compound	symmetry	case	method	remark	result	experimental value
B1 CeSb	-	-	DFT (PBEsol)	-	lattice constant a 6.256 Å; density 7.104 g/cm³; mean distance to the nearest neighbour 3.128 Å; shortest distance from Ce to its first shell of neighbours 3.128 Å; longest distance from Ce to its first shell of neighbours 3.128 Å	a = 6.4 Å (NaCl type (B1))
Pb2HfZrO6	I4/m	-	revTPSS	doubtful: it includes the strain energy of another functional's geometry	formation energy -2.56 eV/atom	-
TiNiAl2	I4/mmm, #139	+3% uniaxial strain along [001]	BLYP	-	magnetic moment 0.30 μB/atom	-
Zn2TiMnO6	P4/mmm, #123	-	AM05	not the ground state	magnetic moment 0.30 μB/atom	-
HfTaNbSe6	P3m1	-	revPBE	-	density of states within about 0.2 eV of the Fermi level 0.488 states/eV per atom	-
Sn2NCl	R-3m, #166	-	PET-OMAD-S (machine-learned potential)	-	volume 19.8 Å³/atom	-
NbMoN2	P-6m2	at 10 GPa	rSCAN	-	density of states within about 0.2 eV of the Fermi level 0.369 states/eV per atom	-
MoIrO6	P4/mmm, #123	at 20 GPa	DFT (PBE)	-	volume 12.6 Å³/atom	-